At the transition-state theory on optB88-vdW//r2SCAN+rVV10 level, MoCl5 adsorbed on a full inhibitor layer of butylamine (bound by BuNH2 → C4H11N*; 1.7 per nm²), less one molecule per cell, on amorphous Si<sub>3</sub>N<sub>4</sub> with 4.3×10¹⁴ cm⁻² NH<sub>2</sub> and 4.3×10¹⁴ cm⁻² NH (1.16 nm² supercell) (remark: not checked against measurements; a better pose may have been missed; one patch of a glass that a learned potential made; the slab has a lower form; with estimated vibrations) shows an Arrhenius desorption activation energy of the intact molecule at 400 °C of 1.93 eV, a log10(k<sub>des</sub>/s⁻¹) for molecular desorption at 250 °C of 0.4, a log10(k<sub>des</sub>/s⁻¹) for molecular desorption at 400 °C of 4.6 and a log10(k<sub>des</sub>/s⁻¹) for molecular desorption at 550 °C of 7.2. At the transition-state theory on optB88-vdW//r2SCAN+rVV10 level, tricarbonyl(trimethylenemethane)ruthenium adsorbed on a full inhibitor layer of methanesulfonic acid (bound by MeSO3H + OH* → CH3SO3* + H2O; 3.4 per nm²), less one molecule per cell, on amorphous SiO<sub>2</sub> surface bearing 4.1 OH groups per nm² (1.45 nm² supercell) (remark: not checked against measurements; one patch of a glass that a learned potential made; the slab has a lower form; with estimated vibrations) shows an Arrhenius desorption activation energy of the intact molecule at 250 °C of 0.94 eV, a log10(k<sub>des</sub>/s⁻¹) for molecular desorption at 150 °C of 6.3, a log10(k<sub>des</sub>/s⁻¹) for molecular desorption at 250 °C of 8.5 and a log10(k<sub>des</sub>/s⁻¹) for molecular desorption at 350 °C of 9.9.